Calculated properties

At the PET-OMAD-S (machine-learned potential) level, ordered Mg$_{0.125}$Zn$_{0.875}$O (P3m1) (biaxially strained by -1% in the (0001) plane) shows an energy relative to the unstrained cell of 1.619 meV/atom and a mean in-plane stress, positive in tension of -2.160 GPa.
According to GFN1-xTB (tight binding), ordered Sn$_{0.4}$Ge$_{0.6}$ (Cm) (biaxially strained by +2.25% in the (001) plane) has an energy relative to the unstrained cell of 8.167 meV/atom and a mean in-plane stress, positive in tension of 2.062 GPa.